Simulation summary

Task: estimate the HSE06 result for a V_O + NH complex near the a-HfO2/a-In2O3 interface (depth in a-In2O3 = 2.4 Å, relative to interface 1) (remark: one site in one model; a lower structure may be missing; not checked against measurements).
Answer: binding energy with respect to the gas-phase NH radical (positive when bound) for EF at the conduction band edge of amorphous In2O3 1.96 eV

Task: estimate the HSE06 result for a vacant O site with NH introduced, located close to where amorphous SiO2 meets amorphous InGaZnO4 in model 2 (depth in a-InGaZnO4 = 0.5 Å, relative to interface 1) (remark: one site in one model; includes a wider rearrangement of the stack; a lower structure may be missing; the passivant doesn't stay bonded at the defect; not checked against measurements).
Answer: Eb (positive if bound) relative to an isolated NH radical at fixed charge +2 1.53 eV and NH binding energy referenced to the free radical (EF at the valence band edge EV of amorphous InGaZnO4, positive if favorable) 2.48 eV

Task: estimate the HSE06 result for an O vacancy with added NH near the interface of amorphous HfO2 on amorphous InGaZn4O7 (0.2 Å into the amorphous HfO2 from interface 1) (remark: one site in one model; includes a wider rearrangement of the stack; the passivant doesn't stay bonded at the defect; not checked against measurements).
Answer: Eb (positive if bound) relative to an isolated NH radical at fixed charge +1 3.12 eV

Q: What does HISS give for a V_O + NH complex near the a-Al2O3/a-InGaZnO4 interface (depth in a-Al2O3 = 2.0 Å, relative to interface 1) (remark: one site in one model; a lower structure may be missing; not checked against measurements)?
A: The binding energy with respect to the gas-phase NH radical (positive when bound) for EF at the conduction band edge of amorphous InGaZnO4 is 5.41 eV.

Q: What does r2SCAN give for a V_O + NH complex near the a-HfO2/a-InGa3Zn2O8 interface (depth in a-HfO2 = 0.2 Å, relative to interface 1) (remark: one site in one model; includes a wider rearrangement of the stack; a lower structure may be missing; the passivant doesn't stay bonded at the defect; not checked against measurements)?
A: The Eb (positive if bound) relative to an isolated NH radical at fixed charge +2 is 2.20 eV, the NH binding energy referenced to the free radical (EF at the valence band edge EV of amorphous InGa3Zn2O8, positive if favorable) is 5.91 eV, the energy required to remove the bound NH as a free radical with the electron chemical potential at mid-gap of amorphous InGa3Zn2O8 is 4.20 eV and the binding energy with respect to the gas-phase NH radical (positive when bound) for EF at the conduction band edge of amorphous InGa3Zn2O8 is 2.49 eV.

Task: estimate the HISS result for a V_O + NH complex near the a-Al2O3/a-In3GaZn2O8 interface (depth in a-In3GaZn2O8 = 0.4 Å, relative to interface 1) (remark: one site in one model; not checked against measurements).
Answer: Eb (positive if bound) relative to an isolated NH radical at fixed charge +1 3.65 eV and Eb (positive if bound) relative to an isolated NH radical at fixed charge 0 4.81 eV

Q: What does HSE06 give for an O vacancy with added NH near the interface of amorphous Al2O3 on bixbyite In2O3(001) (depth in a-Al2O3 = 0.1 Å, relative to interface 1) (remark: one site in one model; a nearby site is lower; a lower state of another sort isn't counted; a lower structure may be missing; not checked against measurements)?
A: The Eb (positive if bound) relative to an isolated NH radical at fixed charge +2 is 0.37 eV, the binding energy (positive if bound) relative to a free NH radical (Fermi level at the VBM of bixbyite In2O3) is 0.37 eV, the binding energy (positive if bound) relative to a free NH radical (Fermi level at mid-gap of bixbyite In2O3) is 1.36 eV and the binding energy (positive if bound) relative to a free NH radical (Fermi level at the CBM of bixbyite In2O3) is 3.96 eV.

Task: estimate the r2SCAN result for a V_O + NH complex near the a-Al2O3/a-InGaZn4O7 interface (depth in a-Al2O3 = 0.2 Å, relative to interface 1) (remark: one site in one model; a nearby site is lower; a lower state of another sort isn't counted; the passivant doesn't stay bonded at the defect; not checked against measurements).
Answer: Eb (positive if bound) relative to an isolated NH radical at fixed charge +1 4.17 eV